First-principles data

Q: What does r2SCAN+U give for CuMn2O5 (space group P-1)?
A: The net spin moment is 0.6 μ_B/atom.

Q: What does r2SCAN+U give for Ca₂Ni₃F₁₅ (space group R3, rhombohedral) (remark: the magnetic order is undecided)?
A: The net spin moment is 0.1 μ_B/atom.

Task: estimate the r2SCAN meta-GGA result for La₉Mn₂I₈ (space group P3̄m1, trigonal).
Answer: net spin moment 0.0 μ_B/atom

Task: estimate the r2SCAN meta-GGA result for K₂Ga₃Te₄ (space group C2/m, monoclinic).
Answer: net spin moment 0.0 μ_B/atom

Q: What does r2SCAN+rVV10 give for Rb₂AuBi (space group Cmcm, orthorhombic)?
A: The net spin moment is 0.0 μ_B/atom.

Task: estimate the r2SCAN+rVV10 result for half-Heusler UPtSn.
Answer: net spin moment 0.0 μ_B/atom

Q: What does r2SCAN meta-GGA give for NaLi₃Si₄F₂₀ (space group I4₁/a, tetragonal)?
A: The net spin moment is 0.0 μ_B/atom.

Task: estimate the r2SCAN meta-GGA result for Sr₂Mn₃NiAs₄ (space group C2/m, monoclinic).
Answer: net spin moment 0.0 μ_B/atom

Task: estimate the r2SCAN+rVV10 result for Cd₃U₂Cl₁₂ (space group P3̄, trigonal) (remark: the magnetic order is undecided).
Answer: net spin moment 0.0 μ_B/atom

Task: estimate the r2SCAN meta-GGA result for NbOsIr2 (space group P4/mmm).
Answer: net spin moment 0.0 μ_B/atom

Q: What does r2SCAN meta-GGA give for ZnMnN2 (space group P1)?
A: The net spin moment is 0.0 μ_B/atom.

Task: estimate the r2SCAN+rVV10 result for CsFeS₂ (space group Immm, orthorhombic).
Answer: net spin moment 0.0 μ_B/atom